{"formula": "gaseous Sn(NCO)4", "case": "name: tetrakis(isocyanato)tin", "xc": "r²SCAN-D4//ωB97X-D3(BJ)", "remark": "not checked against measurements", "IE_v [eV]": 10.39, "ionization energy (adiabatic) [eV]": 10.50, "E(neutral) − E(anion) with both at the neutral equilibrium geometry [eV]": 0.91, "adiabatic electron affinity (AEA) [eV]": 2.72, "vertical detachment energy of the anion [eV]": 4.07}
{"formula": "gaseous SiH2(nBu)", "case": "name: butyldihydridosilicon", "xc": "B2GP-PLYP-D3(BJ)//ωB97X-D3(BJ)", "remark": "not checked against measurements", "IE_v [eV]": 7.83, "ionization energy (adiabatic) [eV]": 6.63, "E(neutral) − E(anion) with both at the neutral equilibrium geometry [eV]": 0.50, "vertical detachment energy of the anion [eV]": 1.60}
{"formula": "gaseous GeMe2Et", "case": "name: ethyldimethylgermanium", "xc": "ωB97M-V//ωB97X-D3(BJ)", "remark": "not checked against measurements", "IE_v [eV]": 7.15, "ionization energy (adiabatic) [eV]": 6.15, "E(neutral) − E(anion) with both at the neutral equilibrium geometry [eV]": 0.53, "adiabatic electron affinity (AEA) [eV]": 1.26, "vertical detachment energy of the anion [eV]": 1.75}
{"formula": "gaseous W(OMe)", "case": "name: methoxotungsten", "xc": "r²SCAN-D4//ωB97X-D3(BJ)", "remark": "not checked against measurements; a ground state's spin is unsure", "IE_v [eV]": 6.73, "ionization energy (adiabatic) [eV]": 6.68, "E(neutral) − E(anion) with both at the neutral equilibrium geometry [eV]": 0.74, "adiabatic electron affinity (AEA) [eV]": 0.89}
{"formula": "gaseous WSCl4", "case": "name: tetrachlorosulfidotungsten", "xc": "ωB97M-V//ωB97X-D3(BJ)", "remark": "not checked against measurements", "IE_v [eV]": 10.83, "ionization energy (adiabatic) [eV]": 10.00, "E(neutral) − E(anion) with both at the neutral equilibrium geometry [eV]": 3.40, "adiabatic electron affinity (AEA) [eV]": 3.62, "vertical detachment energy of the anion [eV]": 3.80}
{"formula": "gaseous Zn(SiMe3)2", "case": "name: bis(trimethylsilyl)zinc", "xc": "r²SCAN-D4//ωB97X-D3(BJ)", "remark": "not checked against measurements", "IE_v [eV]": 7.15, "ionization energy (adiabatic) [eV]": 6.64, "adiabatic electron affinity (AEA) [eV]": 0.22, "vertical detachment energy of the anion [eV]": 0.80}
{"formula": "gaseous In(SiH3)", "case": "name: (silyl)indium", "xc": "CCSD(T)//ωB97X-D3(BJ)", "remark": "not checked against measurements", "IE_v [eV]": 7.49, "ionization energy (adiabatic) [eV]": 7.19, "E(neutral) − E(anion) with both at the neutral equilibrium geometry [eV]": 0.66, "adiabatic electron affinity (AEA) [eV]": 0.73, "vertical detachment energy of the anion [eV]": 0.76}
{"formula": "gaseous ZrOCl", "case": "name: chlorooxozirconium", "xc": "CCSD(T)//ωB97X-D3(BJ)", "remark": "not checked against measurements", "IE_v [eV]": 7.20, "ionization energy (adiabatic) [eV]": 7.16, "adiabatic electron affinity (AEA) [eV]": 1.73, "vertical detachment energy of the anion [eV]": 1.76}
{"formula": "gaseous Zn(OSiMe3)2", "case": "name: bis(trimethylsiloxo)zinc", "xc": "r²SCAN-D4//ωB97X-D3(BJ)", "remark": "not checked against measurements", "IE_v [eV]": 8.62, "ionization energy (adiabatic) [eV]": 8.66, "adiabatic electron affinity (AEA) [eV]": 0.83, "vertical detachment energy of the anion [eV]": 2.41}
{"formula": "gaseous RhMe(CO)4", "case": "name: tetracarbonyl(methyl)rhodium", "xc": "B2GP-PLYP-D3(BJ)//ωB97X-D3(BJ)", "remark": "not checked against measurements", "IE_v [eV]": 9.01, "ionization energy (adiabatic) [eV]": 8.11}
{"formula": "gaseous SnCl2(py)", "case": "name: dichloro(pyridine)tin", "xc": "ωB97M-V//ωB97X-D3(BJ)", "remark": "not checked against measurements", "IE_v [eV]": 8.76, "ionization energy (adiabatic) [eV]": 8.19, "E(neutral) − E(anion) with both at the neutral equilibrium geometry [eV]": 0.49, "adiabatic electron affinity (AEA) [eV]": 1.01, "vertical detachment energy of the anion [eV]": 1.36}
{"formula": "gaseous NbH2", "case": "name: niobium dihydride", "xc": "B2GP-PLYP-D3(BJ)//ωB97X-D3(BJ)", "remark": "not checked against measurements; not a one-electron transition, so may not be a spectrum's first strong band", "IE_v [eV]": 7.55}
{"formula": "gaseous MoCpMe", "case": "name: (cyclopentadienyl)(methyl)molybdenum", "xc": "CCSD(T)//ωB97X-D3(BJ)", "remark": "not checked against measurements", "IE_v [eV]": 6.44, "ionization energy (adiabatic) [eV]": 6.24, "E(neutral) − E(anion) with both at the neutral equilibrium geometry [eV]": 0.61, "adiabatic electron affinity (AEA) [eV]": 0.67, "vertical detachment energy of the anion [eV]": 0.91}
{"formula": "gaseous PbF", "case": "name: lead monofluoride", "xc": "PBE0-D3(BJ)//ωB97X-D3(BJ)", "remark": "not checked against measurements", "IE_v [eV]": 7.63, "ionization energy (adiabatic) [eV]": 7.56, "E(neutral) − E(anion) with both at the neutral equilibrium geometry [eV]": 0.92, "adiabatic electron affinity (AEA) [eV]": 1.01, "vertical detachment energy of the anion [eV]": 1.06}
{"formula": "gaseous GaH2(SiMe3)", "case": "name: dihydrido(trimethylsilyl)gallium", "xc": "PBE0-D3(BJ)//ωB97X-D3(BJ)", "remark": "not checked against measurements", "IE_v [eV]": 8.67, "ionization energy (adiabatic) [eV]": 7.80, "E(neutral) − E(anion) with both at the neutral equilibrium geometry [eV]": 0.41, "adiabatic electron affinity (AEA) [eV]": 0.59, "vertical detachment energy of the anion [eV]": 1.07}
{"formula": "gaseous C4H2", "case": "name: butadiyne", "xc": "CCSD(T)//ωB97X-D3(BJ)", "IE_v [eV]": 10.36, "ionization energy (adiabatic) [eV]": 10.15}
{"formula": "gaseous CuHCl", "case": "name: chlorohydridocopper", "xc": "PBE0-D3(BJ)//ωB97X-D3(BJ)", "remark": "not checked against measurements", "IE_v [eV]": 10.78, "AIE (cation rearranges) [eV]": 7.40}
{"formula": "gaseous Hf(OMe)2", "case": "name: dimethoxohafnium", "xc": "CCSD(T)//ωB97X-D3(BJ)", "remark": "not checked against measurements", "IE_v [eV]": 6.77, "ionization energy (adiabatic) [eV]": 6.35, "adiabatic electron affinity (AEA) [eV]": 0.12, "vertical detachment energy of the anion [eV]": 0.30}
{"formula": "gaseous Sr(C5Me5)2", "case": "name: bis(pentamethylcyclopentadienyl)strontium", "xc": "ωB97M-V//ωB97X-D3(BJ)", "remark": "not checked against measurements", "IE_v [eV]": 6.82, "ionization energy (adiabatic) [eV]": 6.39, "E(neutral) − E(anion) with both at the neutral equilibrium geometry [eV]": 0.02}
{"formula": "gaseous Se(OH)(OEt)", "case": "name: ethoxo(hydroxo)selenium", "xc": "r²SCAN-D4//ωB97X-D3(BJ)", "remark": "not checked against measurements", "IE_v [eV]": 8.59, "ionization energy (adiabatic) [eV]": 8.14, "adiabatic electron affinity (AEA) [eV]": 0.95, "vertical detachment energy of the anion [eV]": 2.48}
{"formula": "gaseous MoCl4(NH2)", "case": "name: amidotetrachloromolybdenum", "xc": "CCSD(T)//ωB97X-D3(BJ)", "remark": "not checked against measurements; a large triples correction", "IE_v [eV]": 9.00}
{"formula": "gaseous AlO(OH)", "case": "name: hydroxooxoaluminium", "xc": "r²SCAN-D4//ωB97X-D3(BJ)", "remark": "not checked against measurements", "IE_v [eV]": 9.92, "ionization energy (adiabatic) [eV]": 9.64, "E(neutral) − E(anion) with both at the neutral equilibrium geometry [eV]": 0.88, "adiabatic electron affinity (AEA) [eV]": 1.37, "vertical detachment energy of the anion [eV]": 2.18}
{"formula": "gaseous SiMe(NH2)3", "case": "name: triamino(methyl)silane", "xc": "CCSD(T)//ωB97X-D3(BJ)", "remark": "not checked against measurements", "IE_v [eV]": 9.21, "ionization energy (adiabatic) [eV]": 8.60}
{"formula": "gaseous SiF3(NHtBu)", "case": "name: (tert-butylamino)trifluorosilane", "xc": "r²SCAN-D4//ωB97X-D3(BJ)", "remark": "not checked against measurements", "IE_v [eV]": 9.49, "ionization energy (adiabatic) [eV]": 8.92}